Crystal & Symmetry & Functional & Result \\
\hline
Ba4 O12 Sc3 Tc1 & Im$\bar{3}$m, #229 & r²SCAN & V/N 14.0 A^3/atom \\
Co1 Sn1 & P6$_3$/mmc, #194 & r²SCAN & shear modulus 58 GPa; E 148 GPa \\